Calculated properties

formula & space group & case & functional & remark & calculated VBM–CBM gap [eV] \\
\hline
Ti₄InN₂Se & Amm2 & - & r2SCAN & - & 0.0 \\
Mn₂Fe₂PdNi₃ & P4/mmm & - & PBEsol+DMFT & - & 0.0 \\
ZrPd₅Zn₄ & P4/mmm & (110) facet, slab thickness = 8.5 Å & HSEsol & - & 0.0 \\
RbAlSe₂ & Ama2 & - & N12-SX & - & 3.6 \\
MnCo & Pmma & (100) facet, slab thickness = 11.6 Å & HSE06 & - & 0.0 \\
perovskite NaFeF₃ & - & - & HISS & - & 4.8 \\
RbUO3 & Pm-3m & - & LDA & doubtful: the gap is so narrow that the bands may be crossed or inverted & 0.1 \\
Fe₁₃Ga₃ & Amm2 & - & PBEsol & - & 0.0 \\
Sr2Sc4SO7 & C2/m & - & HSE06 & - & 3.0 \\
Ti2In5 & - & (100) film, about 10 Å thick, with Zn for the outermost In & HSE12s & - & 0.0 \\
CsGaC2O6 & P-1 & - & HSE12 & - & 6.4 \\
Ir₇Rh₂ & P-31m & - & TM & - & 0.0 \\
Ta4W4Mo3 & C2/m & (100) surface, 14.3 Å film & HSE06 & - & 0.0 \\
MoPtPd & Imm2 & - & HSE06 & - & 0.0 \\
CdHg₂S₂Se & Cmc2₁ & (010) facet, slab thickness = 3.6 Å & N12-SX & - & 2.0 \\
TiSn₄S₉Se & Cm & - & EV93 & - & 0.5 \\